First-principles data

crystal; system; theory; remark; result
monoclinic hafnium oxide; complex of S substituting for O and the Cu interstitial, charge +2, spin 1/2, on the O site with 3 Hf at a mean 2.08 Å, about C1 symmetry, nucleus: O with 1 Cu at 1.91 Å and 3 Hf at 2.16 to 2.20 Å, 1.91 Å from the atom with the most spin; HSE06; -; "¹⁷O Fermi contact term -47.6 MHz; uniaxial hyperfine constant b of the oxygen-17 nucleus (A∥ = a + 2b) -19.0 MHz; ¹⁷O quadrupole coupling constant -3.31 MHz; asymmetry parameter of the electric-field-gradient (EFG) tensor 0.78; atomic spin population (Voronoi partitioning) 0.107 electrons; l = 0 projected spin population in the atom's PAW sphere 0.006 electrons"
alpha-alumina; complex of C substituting for O and La substituting for Al, charge +1, spin 1/2, about C1 symmetry, nucleus: O with 4 Al at 1.83 to 1.97 Å, 2.6 Å from the atom with the most spin; r2SCAN on HSE06 geometries; "this charge is never the stable one; in a test radical the isotropic part was over 25% off the all-electron value"; "¹⁷O Fermi contact term -26.7 MHz; uniaxial hyperfine constant b of the oxygen-17 nucleus (A∥ = a + 2b) -7.46 MHz"
monoclinic zirconia; Ga substituting for Zr, charge 0, spin 1/2, about C1 symmetry, nucleus: O with 1 Ga at 2.03 Å and 2 Zr at 2.03 to 2.05 Å, 2.71 Å from the atom with the most spin; DD-PBE0 on HSE06 geometries; a lower, rearranged state exists; "¹⁷O Fermi contact term -2.37 MHz; uniaxial hyperfine constant b of the oxygen-17 nucleus (A∥ = a + 2b) -4.22 MHz; ¹⁷O quadrupole coupling constant -0.95 MHz; atomic spin population (Voronoi partitioning) 0.022 electrons"